Calculated properties

With PBEsol at r2SCAN's lattice, we obtain for N on O's site next to Sn on Hf's site in monoclinic HfO2 (P21/c) (charge +2, at a 3-fold site of O, C1 symmetry, local vibrational mode: the only one, mainly a stretch of O-N) (remark: its lab check passed, but had no case like this) an ω<sub>harm</sub> of 988 cm-1.

Calculations on Zn<sub>In</sub> in bixbyite indium oxide (In(C2) site, +3 charge state, 2 unpaired electrons, without free-carrier scattering, defect density 1×10^20 cm^-3) with r2SCAN + T-matrix and Boltzmann transport (remark: this method missed its lab check on dopants that give free carriers; leaves out scattering by the defect's spin or reorientation; rough, as an atom is too loosely held to be harmonic; sensitive to a small gap between the defect's levels) yield a mean rate of pure mass-difference scattering of phonons by defects at 0.5 THz of 0.0029 ns⁻¹, a mean rate of pure mass-difference scattering of phonons by defects at 1 THz of 0.044 ns⁻¹, a mean rate of pure mass-difference scattering of phonons by defects at 1.5 THz of 0.22 ns⁻¹, a mean rate of pure mass-difference scattering of phonons by defects at 2 THz of 0.72 ns⁻¹, a mean rate of pure mass-difference scattering of phonons by defects at 3 THz of 4.2 ns⁻¹ and a mean rate of pure mass-difference scattering of phonons by defects at 4 THz of 17 ns⁻¹.

Calculations on Pd<sub>Mg</sub> in periclase (magnesium oxide) (defects of charge +2 at 1 × 10²⁰ cm⁻³, no scattering by free electrons or holes) with HSE06 (partly with r2SCAN force constants) + T-matrix and Boltzmann transport (remark: the same calculation in r2SCAN missed its lab check on dopants that give free carriers; the defect's scattering is probably a little low) yield an average phonon-defect relaxation rate 1/τ at 2 THz, force-constant change only of 0.032 ns⁻¹, an average phonon-defect relaxation rate 1/τ at 3 THz, force-constant change only of 0.22 ns⁻¹, an average phonon-defect relaxation rate 1/τ at 4 THz, force-constant change only of 0.79 ns⁻¹, an average phonon-defect relaxation rate 1/τ at 6 THz, force-constant change only of 12 ns⁻¹, an average phonon-defect relaxation rate 1/τ at 8 THz, force-constant change only of 70 ns⁻¹ and an average phonon-defect relaxation rate 1/τ at 12 THz, force-constant change only of 160 ns⁻¹.

Calculations on Pt on Si's site in zinc-blende SiGe (F-43m) (an ordered alloy, charge +1, spin 1/2, about C3v symmetry, nucleus: Si with 4 Ge at 2.40 Å, 7.92 Å from the atom with the most spin, mean of 3 alike) with r2SCAN on HSE06 geometries (remark: sensitive to the k-mesh) yield a spin-up minus spin-down electron count in the atom's Voronoi cell of 0.009 electrons.